Computed values

BaO₉V₄ in #13 / r2SCAN+U / magnetic moment per atom 0.00 Bohr magnetons per atom
CuCrRhSe4 in Imma, (211) surface / r²SCAN / γ_surf 0.77 J m-2